First-principles data

α-Al₂O₃(0001) bearing 15.3 bridging OH per nm² (hydroxylated), reaction O-AlH2(NMe3)* + H2O → O-AlH(OH)(NMe3)* + H2 (co-reactant's ligand exchange; following O-H* + AlH3(NMe3) → O-AlH2(NMe3)* + H2; the grafted Al is bonded to one O and one OH of the surface), slab area 1.37 nm² per cell by r2SCAN+rVV10 → highest occupied level of the slab (after the step, with any gaseous product gone, relative to vacuum) -5.15 eV, lowest unoccupied level of the slab (after the step, with any gaseous product gone, relative to vacuum) -0.61 eV, change in the cell's outward dipole (after the step, with any gaseous product gone, from the surface before the step) -0.18 e Å
α-cristobalite SiO2(101) with 4.9 single silanols per nm², etch step (*O)SiF2(CH3) + HCl(g) → *OH + SiClF2(CH3)(g) (HCl breaking the last Si-O back bond), 1.63 nm² cell by r2SCAN+rVV10 → highest occupied level of the slab (before the step, relative to vacuum) -8.14 eV, lowest unoccupied level of the slab (before the step, relative to vacuum) -1.44 eV, highest occupied level of the slab (after the step, with any gaseous product gone, relative to vacuum) -8.31 eV, lowest unoccupied level of the slab (after the step, with any gaseous product gone, relative to vacuum) -1.60 eV